First-principles data

Calculations on cadmium at the indium position (Cd_{In}) in Sr3InO (Pm-3m, #221) (1 in every 8 substituted) with r²SCAN yield a density of states within about 0.4 eV of the Fermi level of 0.621 states/eV per atom.

With PET-OMat-S (machine-learned potential), we obtain for the (001) CoCrP2 surface (P21/m, #11) (17.3-Å-thick slab) a surface energy of 1.66 J/m².

With r²SCAN, we obtain for W substituting for Sc in Sc4IrZn3 (P4/mmm) (1 in 16) a lattice constant a of 4.632 Å, a lattice constant c of 6.576 Å, a mean distance from the doped site to its 14 nearest neighbours of 2.969 Å and a change in volume per atom of -1.286 %.

Calculations on oxygen at the chlorine position (O_{Cl}) in Rb2AgCoCl6 (Fm-3m, #225) (1 in every 24 substituted) with DD-r2SCANH yield a net spin moment of the cell of 7 μB and a largest spin moment on one atom of 2.434 μB.

Calculations on BaCuO2 (P3121, #152) with mBEEF yield a density of states within about 0.4 eV of the Fermi level of 0.514 states/eV per atom.

With r²SCAN, we obtain for silicon at the aluminum position (Si_{Al}) (next to 8 Al and 4 Zr) in ZrTi2Al5 (I4/mmm, #139) (1 in every 25 substituted) a density of states within about 0.4 eV of the Fermi level of 0.480 states/eV per atom.

With MACE-MPA-0 (machine-learned potential), we obtain for a neutral Fe-on-Co antisite (14-fold site) in FeCo5Ge3 (P63/mcm) (36-atom cell, from the pure elements) (remark: doubtful: the cells may differ in a second way, such as a distortion that only some of them made, so their differences needn't come from the stated change) a formation energy of -0.57 eV.

Calculations on the neutral silicon vacancy (V_{Si}) in Ca3CuIn3Si2 (P31m, #157) (supercell of 27 atoms) with PBEsol yield a density of states within about 0.4 eV of the Fermi level of 0.307 states/eV per atom.

With HSE12s+SOC, we obtain for the (100) ZrIr2In surface (I4/mmm, #139) (6.4-Å-thick slab) a density of states within about 0.2 eV of the Fermi level of 0.671 states/eV per atom.

Calculations on the (110) Rb2SiF6 surface (Fm-3m, #225) (5.9-Å-thick slab) with PBEsol yield an electron affinity of 1.35 eV.

Calculations on W2V2S5Te3 (Pm, #6) with rVV10 yield a density of states within about 0.4 eV of the Fermi level of 0.584 states/eV per atom.

Calculations on the neutral cobalt vacancy (V_{Co}) in NiCo2Te4 (I41/amd, #141) (pure-element reservoirs, 28-atom supercell) with LDA (remark: doubtful: it includes the strain energy of another functional's geometry) yield a formation energy of 1.53 eV.

Calculations on Mg substituting for Ti in Ti2TaCo3 (P4/mmm) (1 in 8) with MS-PBEl (remark: doubtful: it includes the strain energy of another functional's geometry) yield a substitution energy of -0.52 eV.

With PBEsol, we obtain for the (010) Y2SSe2 surface (Immm, #71) (8.4-Å-thick slab) an ionization energy of 5.30 eV.

Calculations on iodine at the tellurium position (I_{Te}) (next to 1 Cd and 3 Zn) in CdZnTe2 (P3m1, #156) (1 in every 18 substituted) with HSE06 yield a calculated widest gap near the Fermi level of 1.572 eV and a calculated gap between filled and empty levels of 0.000 eV.

Calculations on the (10-11) Y4SeS2 surface (R-3m, #166) (13.3-Å-thick slab) with r²SCAN yield a mean distance to the nearest neighbour of 2.707 Å, a distance between the film's outermost nuclei of 12.86 Å and a shortest distance between two atoms of 2.613 Å.

With PET-OMat-S (machine-learned potential), we obtain for Pb4SnS5 (I4/m, #87) a volume of 26.6 Å³ per atom.

Calculations on the (100) V5Pd7 surface (C2/m, #12) (12.2-Å-thick slab) with r²SCAN (remark: doubtful: the cells may be in different spin or electronic states, so their differences needn't come from the stated change) yield a density of states within about 0.2 eV of the Fermi level of 1.064 states/eV per atom.

Calculations on Mg3ZnC4N8 (R-3m) with PET-OMat-S (machine-learned potential) yield a volume of 11.1 Å³ per atom.

Calculations on the (001) Fe5Al6 surface (Immm, #71) (5.9-Å-thick slab) with HSE06 yield a magnetic moment of 1.18 μB per atom.

Calculations on germanium at the silicon position (Ge_{Si}) (site 2 of 3) in La2Pt3NiSi4 (C222, #21) (1 in every 12 substituted) with r²SCAN yield a substitution energy of 0.44 eV.

Calculations on Ta7Rh6 (R-3m) with PET-MAD-S 1.6 (machine-learned potential) yield a volume of 16.1 Å³ per atom.

Calculations on a neutral selenium-on-copper antisite defect (Se_{Cu}) in CuIn2S2Se2 (C2, #5) (supercell of 35 atoms) with r²SCAN yield a density of states within about 0.4 eV of the Fermi level of 0.504 states/eV per atom.

With HSE12s, we obtain for the neutral rhodium vacancy (V_{Rh}) (site 3 of 3) in Sr3Rh8B6 (Fmmm, #69) (supercell of 34 atoms) a density of states within about 0.4 eV of the Fermi level of 0.217 states/eV per atom.